| Crystal | Space group | System | Functional | Electron affinity [eV] |
|---|---|---|---|---|
| CsRb4Br5 | I4/mmm | (100) surface, 9.8 Å film | DFT-HSE06 | 1.38 |
| LiCrBr4 | P2/m | two-dimensional crystal, 3 monolayers | DFT-r2SCAN | 5.38 |
| KAs2 | C2/m | (110) surface, 13.7 Å film | DFT (LDA) | 3.47 |
| RaCd2As2 (11-20) | P-3m1 | 9.1 Å slab | DFT-HSE06 | 3.10 |